Au4Zn5 (I4/mmm); r²SCAN; volume-normalised absorption cross-section of a small spherical particle in water over 400–700 nm: 13 μm²/μm³; volume-normalised absorption cross-section of a small spherical particle in water over 700–1350 nm: 2.0 μm²/μm³